[r2SCAN ΔSCF on r2SCAN+rVV10 geometries] low-cristobalite SiO2 (101) facet terminated by single silanols at 4.9/nm², surface O atom (bonded to Si, and to W of the adsorbate; 0.3 Å below the adsorbate-free surface's top heavy atom) beside the adsorbed product of the step O-WCl4* + BEt3 → O-WEtCl3* + BEt2Cl (earlier: WCl5 binds at O-H and loses Cl as HCl), coverage 0.61 per nm² (remark: its lab check passed, but had no case like this; the product may have lower forms): O 1s BE (vs. E_vac of the adsorbate-free surface, one-point calibration to experiment) = 538.03 eV, ΔBE(O 1s) vs. the substrate peak = 0.06 eV, initial-state contribution to the substrate-referenced oxygen 1s binding-energy shift = 1.18 eV, core-hole screening contribution to the O 1s BE shift relative to the substrate signal = -1.12 eV
[PBEsol] V solute atom at the Σ9 (114) symmetric tilt grain boundary about the [1-10] axis in body-centred cubic Mo, one solute atom per 0.84 nm² (remark: the same calculation in r2SCAN missed its lab check): minimum segregation energy over all sites, relative to a substitutional site in bulk Mo (negative if bound) = -0.12 eV
[LAK on r2SCAN geometries] amorphous Ga2O3, Ga atom (bonded to 4 O at 1.84 to 1.92 Å), defect-free, quenched sample 7 (remark: such values missed their lab check; a learned potential made the glass): ⁷¹Ga quadrupole coupling constant (C_Q) = -20.4 MHz
[RPBE at r2SCAN's lattice] 4H-SiC [P63mc], Al on Si's site, 4H polytype, charge -1, C3v symmetry, atom: the defect's Al, with 4 C as neighbours: Einstein wavenumber ν̃_E in the stiffest direction with the remaining atoms held fixed = 446 cm-1
[HSE06 ΔSCF on r2SCAN+rVV10 geometries] surface-hydroxylated m-HfO2(-111) (2.3 OH_t and 2.3 OH_br per nm²), O atom (in C6H15O3Ti; bonded to H and Ti, and to Hf of the surface) of the adsorbed product of the step O-Ti(OiPr)3* + H2O → O-Ti(OH)(OiPr)2* + iPrOH (earlier: Ti(OiPr)4 binds at O-H and loses OiPr as iPrOH), coverage 0.76 per nm² (remark: not checked against measurements; the product may have lower forms): ΔEB(O 1s) relative to O bound to 2 H in H2O(g) = -2.63 eV
[PBEsol at r2SCAN's lattice] zincblende Si0.5Ge0.5 [#216], O_i-P_Ge complex, an ordered alloy, charge -1, C2v symmetry, local vibrational mode: the 3rd highest of 8: ω_harm (64-site cell, 1 k-point) = 451 cm-1
[RPBE//rev-vdW-DF2] CH2F2* → CHF2* + H* on Rh(100): energy of the activated complex relative to the reactant in the gas phase = 0.89 eV
[r2SCAN ΔSCF on r2SCAN+rVV10 geometries] uncovered (100) face of copper, surface Cu atom (bonded to 8 Cu, and to O of the adsorbate; 0.1 Å above the adsorbate-free surface's top heavy atom) beside intact adsorbed N2O, coverage 0.99 per nm² (remark: at best metastable, as a reacted form is lower): BE(Cu 2p3/2) relative to the Fermi edge with single-line experimental calibration = 932.30 eV, ΔBE(Cu 2p3/2) vs. the substrate peak = -0.50 eV, initial-state contribution to the substrate-referenced copper 2p3/2 binding-energy shift = -0.51 eV, core-hole screening contribution to the Cu 2p3/2 BE shift relative to the substrate signal = 0.01 eV
[HSE06] magnesium atom replacing sulfur in a free-standing 2H-MoS2 monolayer (remark: such values missed their lab check): (0/−1) defect level above the top of the valence band = 1.95 eV, (0/−1) defect level below the bottom of the conduction band = 0.27 eV, CTL (0/-1) w.r.t. vacuum = -4.43 eV
[r2SCAN+rVV10] amorphous GeSe, reaction Ge-Se + HF → Ge-F + H-Se of one molecule with one Ge-Se bond, at one 2.4 Å bond picked as typical, with the attacked Ge bonded to 2 Se and 2 Ge, and the leaving Se to 2 Ge at an angle of 96° to the bond (remark: a learned potential made the glass): ZPVE contribution to the reactant-complex energy (w.r.t. the infinitely separated molecule and glass) = 0.05 eV
[LAK on r2SCAN geometries] gallium zinc oxide (amorphous, 1 Ga per 5 Zn), Zn atom (bonded to 4 O; 3.84 Å from the defect) at an O vacancy holding one H (charge -1; as H on metal; the missing O was bonded to 2 Ga and 1 Zn; nearest metals Ga at 1.6 Å, Zn at 2.0 Å, Ga at 2.9 Å, Zn at 3.0 Å and Zn at 3.3 Å) (remark: such values missed their lab check; a learned potential made the glass; metals trap two of the electrons, and in HSE06 such forms are almost never as stable as charge +1): ⁶⁷Zn quadrupole coupling constant (C_Q) = 27.4 MHz
[DD-PBE0 on HSE06 geometries] α-Al2O3 [R-3c], F on O's site next to Mg on Al's site, charge +1, spin 1/2, about C1 symmetry, nucleus: O with 3 Al at 1.88 to 2.08 Å and 1 Mg at 2.22 Å, with the most spin (remark: HSE06, which gave the structure, may spread the hole too far): ¹⁷O isotropic hyperfine coupling constant = -56.8 MHz, axial component of the ¹⁷O hyperfine tensor, (A∥ − A_iso)/2 = -118 MHz, e²qQ/h for ¹⁷O = -13.3 MHz, site spin magnetisation (Voronoi-cell integration) = 0.763 electrons
[LAK on r2SCAN geometries] indium zinc oxide (amorphous, 1 In per 2 Zn), O atom (bonded to 1 In and 3 Zn; 3.52 Å from the defect) at an O vacancy (charge +2; the missing O was bonded to 5 Zn; nearest metals Zn at 2.0 Å, Zn at 2.1 Å, Zn at 2.1 Å, Zn at 2.5 Å and Zn at 2.5 Å) (remark: such values missed their lab check; a learned potential made the glass; includes a lasting rearrangement of the glass): ¹⁷O NMR quadrupolar coupling parameter C_Q = 2.18 MHz
[PBEsol] bare Si(001)-2×1, band of the bend of H bonded to Si and Sn (the higher in wavenumber of 2 such; one mode per cell) at the reacting site after the step SnH4(g) → SnH3* + H* (at neighbouring atoms of two dimers in one row (bare Si and bare Ge)), 2.4 nm² cell (remark: the product may have lower forms): harmonic frequency = 624 cm-1
[PBEsol ΔSCF on r2SCAN+rVV10 geometries] bare Ni(111), Mo atom (in ClMoO2; bonded to 2 O and Cl, and to Ni of the surface) of the adsorbed product of the step MoO2Cl2 → MoO2Cl* + Cl*, coverage 1.20 per nm² (remark: its lab check passed, but had no case like this; its calibration, in a metal, may not carry over; the product may have lower forms; less sure for a transition metal in a compound): BE(Mo 3d5/2) relative to the Fermi edge with single-line experimental calibration = 229.33 eV
[r2SCAN+rVV10] hydroxyl-covered monoclinic ZrO2(001) with 7.5 bridged OH groups per nm², band of the umbrella of CH3 bonded to Si (3 modes per cell) at the reacting site after the step O-H* + SiMe3(NMe2) → O-SiMe3* + HNMe2, 1.1 nm² cell (remark: not checked against measurements; the product may have lower forms): IR intensity per cell with the field normal to the surface = 18 km/mol
[RPBE//rev-vdW-DF2] *O3 → *O2 + *O on CH2CHCH2*-precovered Ir(211), 1.8 CH2CHCH2* nm⁻², 1.09 nm² cell (remark: no saddle, as the path falls straight to the products): E_max(proposed path) − E(separately adsorbed products) = 2.77 eV, barrier along the proposed path, relative to the gas-phase reactant = -2.78 eV
[r2SCAN with semicore states] amorphous Ga-Zn oxide (Ga:Zn = 2:1), Ga atom (bonded to 5 O at 1.85 to 2.03 Å), defect-free, quenched sample 7 (remark: such values missed their lab check; a learned potential made the glass): ⁷¹Ga quadrupole coupling constant (C_Q) = 16.6 MHz
[LAK on r2SCAN geometries] amorphous In-Ga-Zn-O (In:Ga:Zn = 1:1:2), O atom (bonded to 1 Ga and 2 Zn; 2.89 Å from the defect) at an O vacancy (charge +2; the missing O was bonded to 2 Ga and 1 Zn; nearest metals Zn at 2.6 Å, Ga at 2.9 Å, Ga at 3.0 Å, Zn at 3.1 Å and Zn at 3.2 Å) (remark: such values missed their lab check; a learned potential made the glass; includes a lasting rearrangement of the glass; the sign means little, as η is near 1): ¹⁷O NMR quadrupolar coupling parameter C_Q = 4.88 MHz
[RPBE//rev-vdW-DF2] W(CH2)(CH3)5(ads) on W(110) (remark: the same calculation in rev-vdW-DF2 missed its lab check; some starts fell apart, so it may be short-lived): ΔEf (vs. W(s), CH4(g), H2(g)) = 6.84 eV
[B3LYP-D4/C-PCM] the second intermediate in the aqueous cleavage of the Si-N bond of Si(NH2)(OH)2-N(SiH3)2 (a cluster model of silicon nitride) by H3PO4 with H3O⁺, 3 further explicit waters, etchant at 1 mol/L, its parts already together, associative path; at this point: adduct: Si-N bond distance (bond to the leaving group) = 1.979 Å
[DD-r2SCAN] C [Fd-3m], Zr on C's site, net spin 1 μB at charge +1 and 0 μB at charge 0: (+1/0) defect level above the top of the valence band = 0.62 eV, (+1/0) defect level below the bottom of the conduction band = 4.97 eV
[ωB97M-V/SMD//B3LYP-D4 with 12 explicit outer waters and a learned potential's vibrations] aqueous conversion of [Fe(CN)2(H2O)4]⁺ (octahedral, doublet, ligand bound by 2 C) to [Fe(CN)2(H2O)4]⁺ (octahedral, sextet, ligand bound by 2 C), ligand, in any protonation state: cyanide (remark: not checked against measurements; unsure by about 10 kJ/mol): standard-state Gibbs free energy change (25 °C) = 5.0 kJ mol⁻¹
[HSE06] β-Si3N4 [P63/m], Hf on Si's site next to interstitial O, charge -1, spin 1/2, about C1 symmetry, nucleus: N with 3 Si at 1.71 to 1.72 Å, 4.31 Å from the atom with the most spin (remark: this charge is never the stable one): local p-channel spin population (PAW-sphere projection) = 0.010 electrons